clean AlAs(110), neutral Ga atom on Al's site, 1.36 nm² cell / r2SCAN+rVV10 / mean bond distance from Ga in the top atomic layer to neighbouring host atoms 2.42 Å / avg. Ga-host bond length (Ga in atomic layer 2) 2.47 Å / mean Ga–host bond distance with Ga in the 3rd atomic layer 2.46 Å / average bond length between Ga and its host neighbors in the fourth atomic layer 2.46 Å / average Ga–host bond length for Ga in the sixth atomic layer 2.46 Å